DFT results

formula, symmetry, theory, V/N [Å³/atom]
tetragonal Fe₃Ga₂Ge₃, "P-4n2, tetragonal", LDA, 12.7